Simulation summary

Gd3Co7Ni2B6 (space group Cmmm) / PBEsol, quasi-harmonic to first order / direction-averaged linear CTE at room temperature from PBEsol 7.9 10⁻⁶/K / PBEsol mean coefficient of linear thermal expansion (CLTE) between 300 and 1000 K 9.2 10⁻⁶/K / thermodynamic Gruneisen parameter γth from PBEsol at room temperature 1.54 / (∂P/∂T)_V at room temperature from PBEsol 5.04 MPa/K
ZnCu (space group Pnma, orthorhombic) / PBEsol, quasi-harmonic to first order / direction-averaged linear CTE at room temperature from PBEsol 17.5 10⁻⁶/K / PBEsol mean coefficient of linear thermal expansion (CLTE) between 300 and 1000 K 18.2 10⁻⁶/K / thermodynamic Gruneisen parameter γth from PBEsol at room temperature 2.15
Ga₅Ni₇Nb₂ (space group P-3m1, trigonal) / PBEsol, quasi-harmonic to first order / direction-averaged linear CTE at room temperature from PBEsol 13.0 10⁻⁶/K / PBEsol mean coefficient of linear thermal expansion (CLTE) between 300 and 1000 K 13.7 10⁻⁶/K / thermodynamic Gruneisen parameter γth from PBEsol at room temperature 2.32 / (∂P/∂T)_V at room temperature from PBEsol 7.23 MPa/K
CaNbN2 (space group R-3m) / PBEsol, quasi-harmonic to first order / direction-averaged linear CTE at room temperature from PBEsol 10.6 10⁻⁶/K / PBEsol mean coefficient of linear thermal expansion (CLTE) between 300 and 1000 K 12.0 10⁻⁶/K / thermodynamic Gruneisen parameter γth from PBEsol at room temperature 2.26
ThSi (space group Pnma, orthorhombic) / PBEsol, quasi-harmonic to first order / direction-averaged linear CTE at room temperature from PBEsol 7.9 10⁻⁶/K / PBEsol mean coefficient of linear thermal expansion (CLTE) between 300 and 1000 K 8.3 10⁻⁶/K / thermodynamic Gruneisen parameter γth from PBEsol at room temperature 1.42
zincblende RuC / PBEsol, quasi-harmonic to first order / direction-averaged linear CTE at room temperature from PBEsol 2.1 10⁻⁶/K / PBEsol mean coefficient of linear thermal expansion (CLTE) between 300 and 1000 K 3.3 10⁻⁶/K / thermodynamic Gruneisen parameter γth from PBEsol at room temperature 0.66
TbB2C2 (space group P4/mbm) / PBEsol, quasi-harmonic to first order / direction-averaged linear CTE at room temperature from PBEsol 6.3 10⁻⁶/K / PBEsol mean coefficient of linear thermal expansion (CLTE) between 300 and 1000 K 7.9 10⁻⁶/K / thermodynamic Gruneisen parameter γth from PBEsol at room temperature 1.29 / (∂P/∂T)_V at room temperature from PBEsol 3.06 MPa/K
HoPd5Ge (space group P4/mmm) / PBEsol, quasi-harmonic to first order / direction-averaged linear CTE at room temperature from PBEsol 10.4 10⁻⁶/K / PBEsol mean coefficient of linear thermal expansion (CLTE) between 300 and 1000 K 10.8 10⁻⁶/K / thermodynamic Gruneisen parameter γth from PBEsol at room temperature 2.00 / (∂P/∂T)_V at room temperature from PBEsol 4.89 MPa/K